Compound	Space group	Case	Functional	Remark	Result
Mo3PbO8	Immm	-	PBEsol	doubtful: the cell and its end members may not have kept one structure	mixing energy relative to PbO2 and MoO2 in the P42/mnm structure -114.9 meV atom⁻¹
SrVSbO6	Cm	-	r2SCAN	doubtful: two programs disagree under PBEsol	effective mass of electrons 4.62 m0
Pb7S5Se2	R-3m	neutral vacant Se site (Va_Se), 42-atom cell, chemical potentials of the pure elements	LDA	doubtful: it includes the strain energy of another functional's geometry	energy of formation 2.47 eV
HfZrAsP	P63mc	Cl atom occupying a P lattice site (Cl_P), 1 out of 8	r2SCAN	-	substitution energy 2.13 eV
CaZn3Al(100) surface	I4mm	10.4 Å thick film	SOGGA	doubtful: it includes the strain energy of another functional's geometry	surface energy γ 1.11 J m-2
Hg2Al3GaSe4Te4	C2	-	GAM	doubtful: it includes the strain energy of another functional's geometry	mixing energy relative to HgGa2Se2Te2 and HgAl2Se2Te2 in the C2 structure -0.120 meV atom⁻¹
ThOI2	R3m	-	r²SCAN+D3(BJ)	-	average volume per atom 28.9 A^3/atom
Sr3AlO4F	I4/mcm	Ca atom occupying a Sr lattice site (Ca_Sr) (10-fold site), 1 out of 12	PET-OMat-S (machine-learned potential)	-	substitution energy 0.22 eV
Co2Pt(100) surface	Pnma	10.3 Å thick film	mBEEF	doubtful: it includes the strain energy of another functional's geometry	surface energy γ 2.09 J m-2
Ga2Al3BSb5As	Cm	-	MACE-MPA-0 (machine-learned potential)	-	formation energy -0.04 eV/atom
NaAlSe2	I-42d	-	HSE06	-	theoretical lowest direct band-gap energy E_dir 3.698 eV; direction-averaged hole mass mh (harmonic mean) 0.619 m0
TiWO3(100) surface	C2/m	20.8 Å thick film	PBEsol	-	electron work function 4.27 eV